Formula & Symmetry & System & Method & Result \\
\hline
Sr$_2$Cd$_4$AlInSi$_2$ & C2, monoclinic & keeping the Sr$_2$Zn$_4$AlInSi$_2$ lattice & PBEsol & lowest zone-center optical phonon frequency (negative if imaginary) 55.84 cm-1 \\
MgCuN & P42/mmc & - & sX-LDA & calculated minimum direct band gap 0.993 eV \\